HSE06 + one-dimensional multiphonon theory gives a substitutional Co dopant in Si (total magnetic moment 2 μB for q = -1 and 3 μB for q = -2) (remark: such values missed their lab check badly, and real capture can be far faster) a direct MPE electron capture cross section at 300 K (initial charge -1) of 2.6e-18 cm², a direct MPE electron capture cross section at 150 K (initial charge -1) of 7e-19 cm², a direct MPE electron capture cross section at 450 K (initial charge -1) of 4.2e-18 cm², a direct multiphonon rate coefficient for electron capture at T = 300 K into the defect with initial charge q = -1 of 5.4e-11 cm³/s and an activation energy of the electron capture cross-section near 300 K, charge state -1 of 0.04 eV. DD-r2SCAN + one-dimensional multiphonon theory with HSE06 coupling predicts that interstitial H next to interstitial O in beta-Si3N4 (space group P63/m) (net spin 1 μB at charge -2 and 0 μB at charge -3, in a metastable form at charge -3) (remark: one charge is never the lowest (negative U); the pair isn't bound at some charges; the repulsion is overstated; such values missed their lab check badly, and real capture can be far faster) has a direct MPE electron capture cross section at 300 K (initial charge -2) of 3.5e-23 cm². r2SCAN + one-dimensional multiphonon theory with HSE06 coupling predicts that O-site S in monoclinic HfO2 (space group No. 14) (3-fold Hf-coordinated O site, mean distance 2.08 Å, total magnetic moment 0 μB for q = +6 and 1 μB for q = +5, metastable configuration for q = +5) (remark: it has rearranged away from the named sites; the same atoms are lower as another defect; one charge is never the lowest (negative U); an unsure charge correction; the carrier changes its orbital on the way; from an extrapolated curve; other routes probably dominate; such values missed their lab check badly, and real capture can be far faster) has a direct MPE electron capture cross section at 300 K (initial charge +6) of 1.1e-17 cm². r2SCAN + one-dimensional multiphonon theory with HSE06 coupling predicts that the W interstitial in 4H-SiC (total magnetic moment 1 μB for q = +1 and 0 μB for q = 0) (remark: from an extrapolated curve; other routes probably dominate; such values missed their lab check badly, and real capture can be far faster) has a σ_p(T = 300 K) for direct multiphonon capture of a hole at a defect of charge 0 of 1.1e-22 cm². HISS + one-dimensional multiphonon theory with HSE06 coupling predicts that Ga-site Tc in GaN (total magnetic moment 2 μB for q = +2 and 1 μB for q = +1) (remark: from an extrapolated curve; other routes probably dominate; depends on where the coupling is taken; such values missed their lab check badly, and real capture can be far faster) has a direct MPE electron capture cross section at 300 K (initial charge +2) of 5.8e-24 cm².